Simulation summary

- hydroxylated monoclinic ZrO2(-111) surface (4.5 bridging OH/nm²), surface O atom (bonded to 3 Zr, and to Mo of the adsorbate; 0.7 Å below the adsorbate-free surface's top heavy atom) beside intact adsorbed MoOCl4, surface coverage 0.75 nm⁻²: r2SCAN on r2SCAN+rVV10 geometries (remark: a bond of the surface opens) Bader charge of O (ground state) -1.24 e, Bader charge of O (with the core hole, counting its charge) -0.81 e